First-principles data

FeCoPd [Pnma] was studied in PBEsol (remark: without LO-TO splitting), where its top zone-centre optical mode equals 257 1/cm. Within PET-OMat-S (machine-learned potential), Mn5Zn [Cmmm] (on the lattice of Mn5Al) is found to have a bulk modulus of 108 GPa. Ti3Ni3Si2Ge [P-6] (on the lattice of Ti3Pd3Si2Ge) was studied in rSCAN, where its electronic density of states near the Fermi level (within about 0.2 eV) equals 0.655 states/eV per atom. MgPb2SnTe4 [P2/m] was studied in HISS, where its theoretical energy band gap equals 0.5 eV. Within PBEsol, YTaO4 [Cmc21] (+3% uniaxial strain along [001], other dimensions held) is found to have a ΔE vs. the undeformed cell of 7.720 meV per atom and a uniaxial stress (tension positive) of 6.569 GPa. Within revM11, Cs2NaSbO4 [I-4] (at 1 GPa) is found to have a theoretical energy band gap of 9.8 eV. FeNb2S6 [Cm] (Cm order with 56% unlike pairs) was studied in PET-OMat-S (machine-learned potential) (remark: doubtful: it includes the strain energy of another functional's geometry), where its E_form equals -0.8 eV atom⁻¹. Within PBEsol, MgGa2SSe3 [P1] is found to have a V/N of 24 Å3/atom. Within PBEsol, HfZrTiO6 [I4mm] (remark: doubtful) is found to have a mh* (harmonic average over directions) of 0.645 m_0. Within HSE06, Al5PtPd2 [I4/mmm] (on the lattice of Al5PtNi2) is found to have a second-order elastic constant C33 of 255.2 GPa, a second-order elastic constant C44 of 108.2 GPa, a Hill-averaged Poisson ratio of 0.345, a polycrystalline longitudinal sound velocity of 6.256 km s⁻¹, a polycrystalline transverse sound velocity of 3.041 km s⁻¹ and a Debye temperature derived from elastic moduli of 429.7 K. LiCd2GaSe3S [Cm] (Cm order with 67% unlike pairs) was studied in HSE06, where its theoretical energy band gap equals 2.5 eV. Within PBEsol, V4Mo3Fe [P4/mmm] is found to have a V/N of 14 Å3/atom. La2PdPtGe2N2 [P-4m2] was studied in r2SCAN, where its E_form equals -1.1 eV atom⁻¹. Within r2SCAN, Ca2Sn4BiSb3 [Pm] (at 8 GPa) (remark: doubtful) is found to have an electronic density of states near the Fermi level (within about 0.2 eV) of 0.329 states/eV per atom. α-B2O3 [P3121] (+3% uniaxial strain along [0001], other dimensions held) was studied in MACE-MPA-0 (machine-learned potential), where its ΔE vs. the undeformed cell equals 0.618 meV per atom and its uniaxial stress (tension positive) equals 0.620 GPa. Within GAM, NiN4H6O4 [C2/m] (at 2 GPa) (remark: doubtful) is found to have a mh* (harmonic average over directions) of 8.094 m_0. zincblende GaN (-2.4% uniaxial strain along [110], other dimensions held) was studied in MACE-MPA-0 (machine-learned potential), where its ΔE vs. the undeformed cell equals 6.811 meV per atom and its uniaxial stress (tension positive) equals -7.872 GPa. Within HSE06, Au2SiTe3 [Cm] is found to have a theoretical energy band gap of 0.0 eV. PbO2 [Pnma] (-1.5% biaxial strain in the (010) plane) was studied in HSE06 (remark: doubtful), where its theoretical energy band gap equals 0.4 eV. When unstrained PbO2 (β, P42/mnm) is measured, the optical gap is 1.7 eV. Within LDA, O [Cmme] is found to have a bulk modulus of 19 GPa. In experiments on O2 (γ, Pm-3n), the bulk modulus is 2.24 GPa (54 K, from elastic constants). Rb3NiH6 [Fm-3m] was studied in HSE06, where its bulk modulus equals 18 GPa. PbTe [P63/mmc] was studied in WC, where its mh* (harmonic average over directions) equals 0.194 m_0. As measured, PbTe (halite, Fm-3m) has a hole mass of 0.14 m_e (density-of-states). L12 UAl3 (+2.25% uniaxial strain along [001], other dimensions held) was studied in r2SCAN (remark: not the ground state; doubtful), where its min. optical phonon freq. at Γ (imag. as negative) equals 154.2 1/cm. Within PBEsol, Al4GaN5 [I-4m2] is found to have a bulk modulus of 199 GPa.